DFT results

formula  space group  system  functional  remark  result
zirconium sulfocarbide MAX phase  P6_3/mmc  Cl_S defect, dopant: Cl, 25%  DFT-PBEsol  -  a-axis length 3.383 angstrom; cell length c 12.26 angstrom; ⟨dNN⟩ (dopant site, 6-fold coordination) 2.795 angstrom; ΔV_atom/V_atom 0.941 %
Cd2SeTe  R3m  neutral V_Cd defect (next to 3 Se and 1 Te), 28-atom supercell, referenced to the pure elements  vdW-DF  doubtful: it includes the strain energy of another functional's geometry  defect formation enthalpy ΔHf 2.3 eV